DFT results

LAK run on tetragonal SnZn2AuCa [I4mm] finished: calculated band gap = 0.0 eV
HSE run on tetragonal AlZr2 [I4/mcm], under uniaxial strain of +4.5% in the [100] direction, other dimensions fixed finished: calculated band gap = 0.0 eV; vs lab value: unstrained AlZr2 (phase not stated): band gap = 0 eV (metallic, no gap)